DFT results

NaLiH8N6C6O8 (space group P1, triclinic)
functional: RPBE+D3
remark: doubtful: it includes the strain energy of another functional's geometry
formation energy referenced to the P-1 phases of NaH4N3C3O4 and LiH4N3C3O4: 2.679 meV per atom